{"formula": "intermediate formed when NbH2Cl3 undergoes gas-phase ligand exchange with BH3 to yield NbH3Cl2 and BH2Cl", "case": "on the singlet surface, new bonds made with the old ones still present", "xc": "PW6B95-D3(BJ)//ωB97X-D3(BJ)", "remark": "not checked against measurements", "enthalpy relative to the separated reactants at 298 K [kJ mol⁻¹]": -105.1}
{"formula": "product complex for the gas-phase ligand-exchange reaction Al(C2H5)Cl2 + Zn(C2H5)2 → Al(C2H5)2Cl + Zn(C2H5)Cl", "case": "S = 0", "xc": "PW6B95-D3(BJ)//ωB97X-D3(BJ)", "remark": "not checked against measurements", "enthalpy relative to the separated reactants at 298 K [kJ mol⁻¹]": -122.5}
{"formula": "encounter complex in the gas-phase protolytic reaction of Si(OCH3)3(OH) with H2O yielding Si(OCH3)2(OH)2 and CH3OH", "case": "S = 0", "xc": "PW6B95-D3(BJ)//ωB97X-D3(BJ)", "remark": "not checked against measurements", "enthalpy relative to the separated reactants at 298 K [kJ mol⁻¹]": -28.1}
{"formula": "the reactant complex of the gas-phase oxygen transfer CoCl2 + N2O → CoOCl2 + N2", "case": "quartet", "xc": "r2SCAN-D4//ωB97X-D3(BJ)", "remark": "not checked against measurements", "enthalpy relative to the separated reactants at 298 K [kJ mol⁻¹]": -19.0}